rev-vdW-DF2 gives the reaction TiCpNCl2* → TiNCl2* + (Cp)* on N/Ti-terminated TiN(100) a Ti–C distance in the transition state, breaking bond of 2.52 Å, a magnitude of the TS imaginary frequency with the slab atoms held fixed of 61 cm-1, a net Bader charge of the adsorbate at the transition state of -1.20 e and a zero-point energy correction to the forward activation energy of -0.08 eV.
rev-vdW-DF2 gives Ti(CH₃CH(CH₂)CH₃)Cl₃* → TiCl₃* + CH₃CH(CH₂)CH₃* on the Al-terminated γ-TiAl(110) surface a Ti–C distance in the transition state, breaking bond of 3.80 Å, a magnitude of the TS imaginary frequency with the slab atoms held fixed of 32 cm-1, a net Bader charge of the adsorbate at the transition state of -1.93 e and a zero-point energy correction to the forward activation energy of -0.06 eV.
rev-vdW-DF2 gives the surface reaction Ti(CH₃CH(CH₂)CH₃)(CH₃)Cl₂(ads) + H(ads) → Ti(CH₃)Cl₂(ads) + CH₃CH(CH₃)CH₃(ads) on aluminum-terminated Al₃Ti(110) a Ti–C distance in the transition state, breaking bond of 2.33 Å, a forming C-H bond distance at the TS of 1.63 Å, a magnitude of the TS imaginary frequency with the slab atoms held fixed of 559 cm-1, a net Bader charge of the adsorbate at the transition state of -1.72 e and a zero-point energy correction to the forward activation energy of -0.01 eV.